DFT results

crystal; space group; system; method; remark; formation energy E_f [eV]
TaSn3S8; P-3m1; neutral Ta-on-Sn antisite (site 1 of 2), 36-atom cell, from the pure elements; HSE06+D3(BJ); doubtful: it includes the strain energy of another functional's geometry; -1.25
lanthanum yttrium oxide; P3m1; neutral O vacancy (3-fold site), 30-atom cell, from the pure elements; r2SCAN; -; 6.84
La₂Ir₃CoSi₄; P4̄m2; neutral Si vacancy (next to 2 Co, 2 Ir and 1 Si), 30-atom cell, from the pure elements; r2SCAN; -; 3.36
TaW₅Mo₆; Immm; neutral Mo vacancy (next to 2 Ta and 6 W), 24-atom cell, from the pure elements; r²SCAN+SOC; doubtful: it includes the strain energy of another functional's geometry; 3.66
TiIrRhGa; I4̄m2; neutral Ga vacancy, 32-atom cell, from the pure elements; r2SCAN; -; 2.86
CsRbK2OI2; I4mm; neutral O interstitial, 35-atom cell, from the pure elements; PBEsol; -; -1.04
SiGe; P1; neutral Ge vacancy (site 2 of 7), 28-atom cell, Ge-rich; HSE06; doubtful: it includes the strain energy of another functional's geometry; 3.69
Ru₂NiAgAl₆; Amm2; neutral Ni on the Ru site (next to 9 Al, 1 Ni and 4 Ru), 30-atom cell, from the pure elements; optB86b-vdW; doubtful: it includes the strain energy of another functional's geometry; 0.95
ordered Mg₂.₅Zn₀.₅In; C2/m; neutral In on the Mg site (next to 4 In, 6 Mg and 2 Zn), 32-atom cell, from the pure elements; HSE06; doubtful: it includes the strain energy of another functional's geometry; 0.02
YInGeS₄; P2₁; neutral Y on the In site, 28-atom cell, from the pure elements; PET-MAD-S 1.6 (machine-learned potential); -; -2.52
NiAgS₄; P2/c; neutral S vacancy (site 2 of 2), 24-atom cell, from the pure elements; r2SCAN; -; 0.76
Sc₅Se₈; C2/m; neutral Sc vacancy (site 3 of 3), 26-atom cell, Se-rich; r2SCAN; doubtful: the cell, or its vacuum, may be too small for this result; 2.58
CaCo6Sb4; P-6m2; neutral Co vacancy (10-fold site), 33-atom cell, from the pure elements; r2SCAN; -; -0.17
SrLa₂Ag; P4mm; neutral Sr vacancy, 32-atom cell, from the pure elements; HSE06; doubtful: it includes the strain energy of another functional's geometry; 1.07
Sr₂Sc₂O₅; C2/m; neutral O vacancy (4-fold site), 36-atom cell, from the pure elements; AM05; doubtful: it includes the strain energy of another functional's geometry; 6.29
Ti₂NbRh₃; P4/mmm; neutral Rh on the Ti site, 24-atom cell, from the pure elements; optB86b-vdW; doubtful: it includes the strain energy of another functional's geometry; 1.02
ScHfPt4Si2; Amm2; neutral Si-on-Pt antisite (site 1 of 2), 32-atom cell, from the pure elements; HSE06; doubtful: it includes the strain energy of another functional's geometry; 2.31
Lu₂ZnO₄; C2/m; neutral O vacancy (site 3 of 4), 28-atom cell, from the pure elements; WC; doubtful: it includes the strain energy of another functional's geometry; 4.79
Cu₆SnO₈; Fm3̄m; neutral Sn on the Cu site, 30-atom cell, from the pure elements; BEEF-vdW; doubtful: it includes the strain energy of another functional's geometry; -0.36
Cs4Au2AsBi; Amm2; neutral Li interstitial, 32-atom cell, from the pure elements; MACE-MPA-0+D3(BJ) (machine-learned potential); -; 0.28
Sr₂Pd₃AlSi₄; P4̄m2; neutral Al self-interstitial, 30-atom cell, from the pure elements; PBEsol; doubtful: the cell, or its vacuum, may be too small for this result; 1.73
HfTaAl₄; F4̄3m; neutral Al vacancy, 24-atom cell, from the pure elements; PET-OMat-S (machine-learned potential); -; 0.78
MgCu₆Al; P6̄m2; neutral Mg on the Cu site (site 1 of 2), 24-atom cell, from the pure elements; r2SCAN; -; 0.58
Pt3NiCuAl7; Amm2; neutral Al vacancy (site 4 of 5), 24-atom cell, from the pure elements; mBEEF; doubtful: it includes the strain energy of another functional's geometry; 2.67